First-principles data

CaYNi2 (P4/mmm), on the lattice of CaYPt2 / DFT-LDA / theoretical band gap: 0.00 eV
stannic selenide (SnSe2) (I4/mmm) / DFT-LDA (remark: doubtful) / density of states within about 0.2 eV of the Fermi level: 0.645 states/eV per atom
ScSb2Se2S2Br (C2/m), +2% uniaxial strain along [010] / r²SCAN+D3(BJ) / volume: 25.1 Å³/atom
RbMgSb (P4/nmm), at 0.5 GPa / DFT-LDA / theoretical smallest direct gap: 1.089 eV
NaSr2AgCl6 (R3) / DFT (PBEsol) (remark: without LO-TO splitting) / top optical phonon: 216 cm-1
BaNi2Cu3 (P6/mmm) / DFT (PBEsol) / lowest optical phonon at the zone centre (negative if imaginary): 83.66 cm⁻¹ / resistivity from phonons at 300 K (in the basal plane): 19.37 μΩ cm / resistivity from phonons at 300 K (along c): 17.32 μΩ cm / electron-phonon coupling constant λ: 0.261 / electrons' mean free path at 300 K: 8.832 nm
V2WMo2 (R-3m) / DFT (PBEsol) / density of states within about 0.2 eV of the Fermi level: 0.576 states/eV per atom / shear modulus (Hill average): 101.4 GPa / Young's modulus (Hill average): 268.8 GPa / elastic constant C11: 384.8 GPa / elastic constant C12: 181.4 GPa / elastic constant C13: 204.5 GPa
NiIn2 (Fm-3m), on the lattice of PdIn2 / DFT (r2SCAN) (remark: without LO-TO splitting) / top optical phonon: 131 cm-1
zinc silicon nitride (ZnSiN2) (P3m1), at 12 GPa / DFT-LDA / theoretical smallest direct gap: 1.175 eV
ZnPt2Si2 (C2/m) / DFT (PBEsol) / density of states within about 0.2 eV of the Fermi level: 0.283 states/eV per atom / shear modulus (Hill average): 60.74 GPa / Young's modulus (Hill average): 161.9 GPa / Drude plasma energy (mean over directions): 4.387 eV / resistivity times mean free path, ρλ (mean over directions): 17.48 10⁻¹⁶ Ω m² / Poisson's ratio (Hill average): 0.333
Pt5NiSi3 (Amm2) / DFT (PBEsol) / energy of formation: -0.69 eV/atom
Zr2NbN3 (Immm) / DFT (r2SCAN) / density of states within about 0.2 eV of the Fermi level: 0.333 states/eV per atom / Drude plasma energy (mean over directions): 7.420 eV / resistivity times mean free path, ρλ (mean over directions): 7.801 10⁻¹⁶ Ω m²
ordered Ti2Ga0.5Al0.5N (P-6m2) / DFT (r2SCAN) / lattice constant a: 2.987 Å / lattice constant c: 13.44 Å / density: 5.057 g/cm³ / mean distance to the nearest neighbour: 2.256 Å
GeSb2Se4 (R-3m), -2.25% uniaxial strain along [0001], other dimensions held / rVV10 / energy relative to the unstrained cell: 2.413 meV/atom / uniaxial stress, positive in tension: -1.348 GPa
ZrGaZn2 (I4/mmm), on the lattice of ZrGaAl2 / LDA+SOC / density of states within about 0.2 eV of the Fermi level: 0.751 states/eV per atom / mean Fermi velocity: 4.467 10⁵ m/s
Sr2AuN (R-3m) / DFT (PBEsol) / bulk modulus: 49 GPa